SnMnCs₂Te₄ [No. 70], (001) surface, 19.0 Å slab | PBEsol | electron affinity χ: 3.56 eV
Sn₄Cu₃Au [No. 164], point defect Cu_Au⁰, supercell size: 48 atoms, reference: pure elements | vdW-DF2 (remark: doubtful: it includes the strain energy of another functional's geometry) | formation energy E_f: -0.20 eV
RuSc₆Ge₂ [No. 189], (101̄0) surface, 12.5 Å slab | r2SCAN | E_vac − E_F: 2.97 eV
Zn₂Rh₂NbHf₇ [No. 99], middle pair | HSE06 | density of states within about 0.4 eV of the Fermi energy: 0.486 states/eV per atom
Ca2SF2 [P-3m1], (10-11) surface, 9.0 Å film | LDA | electron affinity χ: 1.49 eV
AlAgY [No. 189], (101̄0) surface, 12.4 Å slab | r2SCAN | density of states within about 0.2 eV of the Fermi energy: 0.669 states/eV per atom
Al₃Ni₂Y [No. 191], point defect Ga_Al (site 1 of 2), sublattice concentration 1/18 | r2SCAN | cell parameter a: 8.980 angstrom | c-axis length: 4.037 angstrom | doped-site bond distance d_avg, averaged over the 8 nearest neighbours: 2.608 angstrom | change in average atomic volume: -0.115 %
GeSe₂ [No. 43], point defect Rh_Ge (site 2 of 2), sublattice concentration 1/12 | HSE06 | theoretical widest DOS gap near the Fermi level E_F: 1.122 eV | theoretical energy gap between occupied and unoccupied states: 1.122 eV | total spin moment m_s of the cell: 1 μ_B | maximum site-projected spin moment: 0.433 μ_B [experimental value: undoped GeSe2 (amorphous): optical gap = 2.2 eV (optical absorption)]